Computed values

| Formula | Space group | Case | Method | Remark | Result |
|---|---|---|---|---|---|
| monoclinic Br1 Co1 Se1 | C2/m, No. 12 | nanosheet, 2L | rVV10 | - | conduction-band effective mass 0.43 mₑ |
| Nb2Mo2CN3 | P2/m | (110) surface, 5.1 Å film | PBEsol | - | work function φ 3.77 eV |
| monoclinic Cu1 In3 | P21/m, No. 11 | (110) face, d_slab = 7.1 Å | r2SCAN | - | work function φ 4.01 eV |
| trigonal Hg1 S2 Te1 Zn2 | P3m1, No. 156 | Sb-on-Te substitution (Sb_Te) (next to 4 Zn), 1 of 8 replaced | mBEEF | doubtful | total spin magnetic moment of the cell 0.333 μ_B; largest on-site spin moment 0.075 μ_B |
| trigonal Mo2 Se2 Te4 Ti1 | P3m1, No. 156 | neutral missing Mo atom (v_Mo) (site 2 of 2), 36-atom simulation cell, with respect to the elemental phases | rVV10 | - | energy of formation 2.56 eV |
| rhombohedral B2 Co3 Zr1 | R-3m, No. 166 | Nb-on-Zr substitution (Nb_Zr) (site 1 of 2), 1 of 6 replaced | r2SCAN | - | near-Fermi-level density of states (DOS, window half-width ≈ 0.4 eV) 0.525 states/eV per atom |
| Cr3Si-type Ti3Pt | - | Ir-on-Pt substitution (Ir_Pt), with 25% iridium | r²SCAN+SOC | - | near-Fermi-level density of states (DOS, window half-width ≈ 0.4 eV) 1.191 states/eV per atom |
| Ba3PtAs4 | C2/m | Au substituting for Pt, 1 in 5 | r2SCAN | doubtful | energy of substitution 0.83 eV |
| C40 CrSi2 | - | Ta-on-Cr substitution (Ta_Cr), 1 of 9 replaced | r²SCAN+rVV10 | - | total spin magnetic moment of the cell 0.938 μ_B; largest on-site spin moment 0.324 μ_B |
| monoclinic Cu1 Pd1 Sr3 | P21/m, No. 11 | (100) face, d_slab = 14.1 Å | r²SCAN+rVV10 | - | work function φ 3.11 eV |
| FeBi2 | I4/mcm | (101) surface, 6.5 Å film | HSE06 | - | near-Fermi-level density of states (DOS, window half-width ≈ 0.2 eV) 0.330 states/eV per atom; spin polarization near the Fermi level -14.13 % |
| orthorhombic Cd1 Cs2 Te2 | Ibam, No. 72 | - | HSE06 | - | calculated energy gap 2.73 eV |
| tetragonal Ac1 Cl1 O1 | P4/nmm, No. 129 | (100) face, d_slab = 8.4 Å | HSE06 | - | surface energy 0.66 J m⁻² |
| hexagonal In2 N4 Nb1 Ta1 | P-6m2, No. 187 | neutral antisite In on the Nb sublattice (In_Nb), 32-atom host supercell | PBEsol | - | near-Fermi-level density of states (DOS, window half-width ≈ 0.4 eV) 0.208 states/eV per atom |
| tetragonal Co1 Mg4 | I4/m, No. 87 | - | PBEsol | - | near-Fermi-level density of states (DOS, window half-width ≈ 0.4 eV) 0.556 states/eV per atom |
| Cs2PbZn2S4 | C2/m | (010) surface, 6.1 Å film | HSE03+SOC | - | calculated energy gap 2.14 eV |
| monoclinic Ba2 Pd9 Sr1 | C2/m, No. 12 | neutral Ba self-interstitial (Ba_i), 36-atom simulation cell, with respect to the elemental phases | PBEsol | - | energy of formation 1.61 eV |
| cubic In2 O1 Ti6 | Fm-3m, No. 225 | (111) face, d_slab = 19.1 Å | HSE06 | - | calculated energy gap 0.00 eV |
| Mg2FeRh4Ge | P4/mmm | neutral Rh-on-Mg antisite (site 1 of 2), 32-atom cell | PBEsol+DMFT | - | highest long-lived on-site d-electron moment in the paramagnetic (PM) phase 3.097 μ_B; maximum instantaneous local moment of a d shell 3.208 μ_B |
| tetragonal At6 Rb2 Te1 | I4/m, No. 87 | (101) face, d_slab = 6.7 Å | PBEsol | - | calculated smallest direct gap 1.174 eV |
| tetragonal Co2 Mg1 V1 | P4/mmm, No. 123 | (110) face, d_slab = 6.1 Å | r²SCAN+rVV10 | doubtful | work function φ 4.51 eV |
| pyrochlore Sc2Si2O7 | - | - | OFR2 | doubtful: it includes the strain energy of another functional's geometry | E_f -3.20 eV per atom |
| CoCuSnBi | P3m1 | (11-20) surface, 8.1 Å film | PBEsol | - | near-Fermi-level density of states (DOS, window half-width ≈ 0.2 eV) 0.868 states/eV per atom |
| Nb5WC2N4 | Imm2 | neutral N vacancy (next to 6 Nb), 24-atom cell | HSE06 | - | near-Fermi-level density of states (DOS, window half-width ≈ 0.4 eV) 0.226 states/eV per atom |
| monoclinic Hf2 S7 Se3 Zr3 | Cm, No. 8 | - | rev-vdW-DF2 | doubtful | conduction-band effective mass 0.58 mₑ |
| Cu1 Fe1 Sb1 | - | film with its surfaces parallel to the (100) planes, slab thickness of about 8 Å | rVV10 | - | work function φ 4.63 eV |
| monoclinic Pb5 S1 Se3 Te1 | Cm, No. 8 | (010) face, d_slab = 8.7 Å | mBEEF | - | electron affinity χ 3.54 eV |
| trigonal Mn2 O6 Ti1 | P-31m, No. 162 | neutral missing O atom (v_O), 27-atom host supercell | PBEsol | not the ground state; doubtful: the moment doesn't fit the electron count, so bands are partly filled on this k-mesh | calculated widest DOS gap near the Fermi level EF 0.443 eV; calculated occupied-unoccupied gap 0.000 eV |
| orthorhombic Ag1 W7 | Cmmm, No. 65 | (100) face, d_slab = 4.7 Å | PBEsol | - | work function φ 4.31 eV |
| monoclinic Ag5 Pd4 | C2/m, No. 12 | In-on-Pd substitution (In_Pd) (next to 8 Ag and 4 Pd), 1 of 16 replaced | r2SCAN | - | near-Fermi-level density of states (DOS, window half-width ≈ 0.4 eV) 0.327 states/eV per atom |
| SrPdSn | P-62m | - | PET-OMAD-S (machine-learned potential) | - | E_f -0.75 eV per atom |
| chalcopyrite CuAlS2 | I-42d | Pt substituting for Al, 1 in 8 | HSE06 | doubtful | total spin magnetic moment of the cell 1 μ_B |